a learned potential, harmonic, on a structure that the potential relaxed and DFT didn't predicts that PdAsS in P213 has a lowest Γ-point optical phonon frequency from a machine-learned potential (negative if imaginary) of 101 1/cm, an ω_max(Γ) (MLIP, no LO-TO splitting) of 332 1/cm, a lowest cell-doubling zone-boundary phonon frequency (MLIP, imaginary modes shown as negative) of 61 1/cm, a largest imaginary phonon frequency from a machine-learning potential (given as negative, 0 if none) of 0 1/cm, an upper limit of the phonon spectrum predicted by an ML potential of 341 1/cm and a ⟨ω_ph⟩ (ML potential) of 199 1/cm. a learned potential, harmonic, on a structure that the potential relaxed and DFT didn't predicts that Ir2GaGe in P21/m, #11 has a lowest Γ-point optical phonon frequency from a machine-learned potential (negative if imaginary) of 71 1/cm, an ω_max(Γ) (MLIP, no LO-TO splitting) of 280 1/cm, a lowest cell-doubling zone-boundary phonon frequency (MLIP, imaginary modes shown as negative) of 43 1/cm, a largest imaginary phonon frequency from a machine-learning potential (given as negative, 0 if none) of 0 1/cm, an upper limit of the phonon spectrum predicted by an ML potential of 281 1/cm and a ⟨ω_ph⟩ (ML potential) of 169 1/cm.